crystal, case, functional, remark, result
vitreous Si4O5N2, "one Kr atom, diffusion bottleneck of a single cell, in an Si8N4O4 ring, centered 1.77 Å from the closest atom of the guest-free glass, closest contact d(Kr–O) = 2.53 Å", rev-vdW-DF2 on r2SCAN+rVV10 geometries, not checked against measurements; a learned potential made the glass, "energy barrier for permeation from the gas phase to the highest saddle point on the most favourable path through the glass 3.97 eV; activation energy for diffusion, from the most stable site to the top of the easiest path through the glass 3.70 eV"
gas-phase reaction Hf(MeCp)Et3 → Hf(MeCp)HEt2 + C2H4, -, ωB97M(2)//PBE0-D3(BJ), not checked against measurements, 298 K reaction enthalpy 116.8 kJ mol⁻¹
gas-phase reaction BF(OH)2 → BF(OH) + OH, -, PBE0-D3(BJ), -, "B-O internuclear distance to the outgoing ligand in the undissociated reactant 1.361 Å; summed Wiberg-Mayer bond order to the departing ligand 1.11; compliance-based force constant of the bond that breaks 636 N/m; Σq_Bader over the atoms of the leaving ligand, reactant state -0.79 e; electronic bond dissociation energy without fragment relaxation 621 kJ mol⁻¹"
amorphous-phase In2O3, "In atom (neighbours O at 2.05, 2.13, 2.19 and 2.20 Å; H at 1.88 Å; nearest metal In at 3.32 Å; 1.88 Å from the defect) at an O vacancy holding one H (charge +1; as H on metal; the missing O was bonded to 3 In; nearest metals In at 2.2 Å, In at 2.2 Å, In at 2.3 Å, In at 3.8 Å and In at 3.8 Å)", r2SCAN ΔSCF, "not checked against measurements; a learned potential made the glass; without the cell's charged background, about 0.2 eV higher per unit of positive charge", In 3d core-level binding energy shift relative to the In average in the defect-free film 0.32 eV
wurtzite aluminum nitride, "Mn_Al, charge state +2, 2 unpaired electrons, free-carrier scattering neglected, defect concentration 1 × 10²⁰ cm⁻³, directionally averaged", PBEsol (partly with r2SCAN force constants) + T-matrix and Boltzmann transport, the same calculation in r2SCAN missed its lab check on dopants that give free carriers; the defect's scattering is probably a little low; leaves out scattering by the defect's spin or reorientation, "κ_L (300 K, boundary MFP 20 nm) 27.3 W/(m K); κ_L (300 K, boundary MFP 100 nm) 57.4 W/(m K); κ_L (300 K, boundary MFP 1000 nm) 106 W/(m K)"
W(110) (clean surface), "surface W atom (bonded to 10 W, and to N of the adsorbate; 0.2 Å above the adsorbate-free surface's top heavy atom; one of 3 alike) beside intact adsorbed HfCp(NMe2)3, adsorption density 0.88 nm⁻²", RPBE ΔSCF on r2SCAN+rVV10 geometries, "its lab check passed, but had no case like this", "W 4f7/2 BE (vs. E_F, one-point calibration to experiment) 31.31 eV; W 4f7/2 core-level shift with respect to the substrate line -0.08 eV"
SiO2 on strained Si0.75Ge0.25(001) lattice-matched in plane to Si, "interstitial H (charge -1; 0.7 Å into the amorphous SiO2 from the interface; nearest its centre are H at 0.0 Å, Si at 1.5 Å and O at 2.3 Å) in a stack", PBEsol on HSE06 geometries, atoms' shifts narrowly missed their lab check; one small model of the interface; the alloy is an ordered stand-in, defect-induced initial-state Si 2p CLS of a single atom at 3.8 Å from the centre of the defect -0.24 eV
α-cristobalite SiO2(101) with 4.9 Q³ silanols/nm², "O atom (in C3H11HfO6Ti; bonded to C, Ti and Hf) of the adsorbed product of the step Hf-O-H* + Ti(OMe)4 → Hf-O-Ti(OMe)3* + MeOH (earlier: HfCl4 binds at O-H and loses Cl as HCl, then H2O replaces the grafted group's Cl with OH, releasing HCl (three times)), adsorption density 0.61 nm⁻²", r2SCAN on r2SCAN+rVV10 geometries, the product may have lower forms, net Bader charge of the oxygen atom in the ground state -1.22 e; q_Bader(O) with the core hole (hole charge included) -0.73 e; increase in the adsorbate's Bader electron population with the core hole (an overestimate of the charge transfer) 0.12
Si(100)-(2×1) passivated with one H per dimer atom (two per dimer), "etch step (*Si)SiF3 + HCl(g) → *SiH + SiClF3(g) (HCl breaking the last Si-Si back bond; once the site has reacted with 2 HF), 1.18 nm² supercell", ωB97M-V//r2SCAN+rVV10, r2SCAN+rVV10 missed its lab check on barriers; a lower path may exist; other bonds change too, activation energy from the adsorbed state 2.07 eV; TS energy relative to separated reactants 1.88 eV; E_TS − E_products(ads) 2.28 eV
cobalt at the coincidence interface of iridium (111) with silicon-terminated 3C-SiC(111), "substitution at the most open Ir site, coverage one solute per 0.77 nm², 4 and 3 surface cells matched, relative rotation 30°, SiC strained 1.9% and 1.9%", r²SCAN, "not checked against measurements; an idealized interface, with no sites tried inside the SiC", "dopant or impurity segregation energy, bulk Ir substitutional site as zero (negative if trapped) -0.24 eV"
"CoSi2(111) (bare, Si-Co-Si termination)", "O atom (in OH; bonded to H, and to Si of the surface) of reacted HCOOH (split into OH (on Si) and CHO (on Co and Si)), adsorption density 0.91 nm⁻²", r2SCAN ΔSCF on r2SCAN+rVV10 geometries, "its lab check passed, but had no case like this; other products may be lower", "O 1s BE (vs. E_F, one-point calibration to experiment) 531.25 eV"
aqueous cleavage of the Si-O bond of Si(CH3)3-OSi(OH)3 (a cluster model of a silylated oxide or low-k film) by H3PO4, "explicit solvation by 3 extra waters, 1 molar etchant, direct channel, not via an adduct", ωB97M-V/SMD//B3LYP-D4, this method missed its lab check; the change with temperature is unreliable, Gibbs energy of activation at 80 °C taken as the largest increase from the reactants or any preceding minimum 114.1 kJ mol⁻¹; log10 of the per-bond transition state theory rate in s⁻¹ at 80 °C in 1 M etchant -4.0; Gibbs energy of activation at 160 °C taken as the largest increase from the reactants or any preceding minimum 130.5 kJ mol⁻¹; log10 of the per-bond transition state theory rate in s⁻¹ at 160 °C in 1 M etchant -2.8
gas-phase reaction ScCl3(AsH3) → ScCl3 + AsH3, -, r2SCAN-D4//PBE0-D3(BJ), not checked against measurements, bond strength as the dissociation enthalpy at T = 298 K 74.2 kJ mol⁻¹
"amorphous Si3N4, surface groups: 4.3 NH2/nm² + 4.3 NH/nm²", "reaction N-H* + Hf(MeCp)2Me2 → N-Hf(MeCp)2Me* + CH4 (Hf(MeCp)2Me2 = dimethylbis(methylcyclopentadienyl)hafnium) at a full inhibitor layer of acetylacetone (enol) (bound by Hacac + NH2* → C5H7O2* + NH3; 3.4 per nm²), less one molecule per cell,, 10 Pa gas pressure, 1.16 nm² cell", transition-state theory on ωB97M-V//r2SCAN+rVV10, not checked against measurements; a spectator ligand has slipped on or left its metal; its edge-sharing tetrahedra may be unusually reactive; one patch of a glass that a learned potential made; the slab has a lower form; with estimated vibrations, log10 of the backward rate constant (s⁻¹) at 250 °C 5.2
"amorphous multicomponent oxide with In, Ga and Zn cations in a mole ratio of 3:1:1", "Zn atom (neighbours O at 1.94, 2.01 and 2.05 Å; H at 1.64 Å; nearest metal In at 3.10 Å; 1.64 Å from the defect) at an O vacancy holding one H (charge -1; as H on metal; the missing O was bonded to 2 In and 2 Zn; nearest metals Ga at 1.6 Å, In at 1.6 Å, Zn at 2.1 Å, Ga at 3.2 Å and Zn at 3.4 Å)", r2SCAN ΔSCF, "not checked against measurements; a learned potential made the glass; it may ionize in a larger cell; metals trap two of the electrons, and in HSE06 such forms are almost never as stable as charge +1; without the cell's charged background, about 0.2 eV higher per unit of positive charge", Zn 2p core-level binding energy shift relative to the Zn average in the defect-free film -0.19 eV
perovskite CaHfO3, "(111) film at +2% biaxial strain, space group P21/c, pseudocubic axes a ≤ b ≤ c, single domain at 0 K and fixed strain", LDA, not checked against measurements, smallest principal component of the static permittivity tensor 24.5; intermediate principal static relative permittivity 25.8; static dielectric constant κ along the highest-permittivity principal axis 47.8
insertion channel of the gas-phase SiH2 + SiCl(CH3)3 reaction leading to CH3Si(CH3)2SiH2Cl, -, r2SCAN-D4//ωB97X-D3(BJ), -, ΔH_r(T = 298 K) -221.8 kJ mol⁻¹
B–F bond-breaking reaction between [B(OH)3-F]⁻ and OH⁻ in aqueous medium, "extra explicit H2O: 3, etchant: 1 mol/L, mechanism: dissociative", DLPNO-CCSD(T)/CBS//B3LYP-D4 plus ωB97M-V/SMD solvation, this method missed its lab check; the change with temperature is unreliable; continuum solvation is poor at so high a charge, log10 of the per-bond transition state theory rate in s⁻¹ at 80 °C in 1 M etchant 1.4
H2O adsorbed on the clean Rh(111) surface, "coverage 1.01 × 10¹⁴ cm⁻², molecular state", vdW-DF2, the same calculation in r2SCAN+rVV10 missed its lab check, adsorption energy (negative if bound) -0.37 eV
gas-phase reaction MoOCl4 + Si(OH)(OSiH3)3 → MoO(OSi(OSiH3)3)Cl3 + HCl, second reactant: a molecular model of a lone silanol; surface modeled: silica, transition-state theory with Eckart tunneling on PBE0-D3(BJ)//ωB97X-D3(BJ), not checked against measurements, log10 of the high-pressure-limit rate constant (cm³ molecule⁻¹ s⁻¹) at 100 °C -17.5; log10 of the high-pressure-limit rate constant (cm³ molecule⁻¹ s⁻¹) at 200 °C -17.4; log10 of the high-pressure-limit rate constant (cm³ molecule⁻¹ s⁻¹) at 300 °C -17.2; log10 of the high-pressure-limit rate constant (cm³ molecule⁻¹ s⁻¹) at 400 °C -17.1
the gas-phase dissociative electron attachment e⁻ + CF3CF=CHF → CHF=CF + CF3⁻, "parent molecule: (Z)-1,2,3,3,3-pentafluoropropene", ωB97M-V//ωB97X-D3(BJ), not checked against measurements, thermodynamic energy threshold E_thr at 0 K 2.94 eV
"XeF2/monoclinic ZrO2(-111) adsorption system, bare surface", "coverage 0.75 × 10¹⁴ cm⁻², molecular state", ωB97M-V//r2SCAN+rVV10, "not checked against measurements; at best metastable, as a reacted form is lower in r2SCAN+rVV10", adsorption energy (negative if bound) -0.96 eV
gas-phase reaction Al(N(CH3)2)2(iPr-amd) → Al(CH3CH(CH3)NC(CH2)NCH(CH3)CH3)(N(CH3)2) + HN(CH3)2, "iPr-amd: N,N'-diisopropylacetamidinate", transition-state theory on ωB97M(2)//PBE0-D3(BJ) with Lindemann falloff, the same calculation in ωB97M-V missed its lab check on main-group rates; the saddle lies below the separated products, log10 k (s⁻¹) at 300 °C in 100 Pa N2 -4.3
amorphous Al2O3/amorphous InGaZnO4 heterostructure, mean line of the regular Al atoms inside the amorphous Al2O3 in a stack, PBEsol ΔSCF on HSE06 geometries, one small model of the interface, "E_B(Al 2p) with respect to the VBM of a-InGaZnO4, calibrated with a single experimental peak 72.87 eV"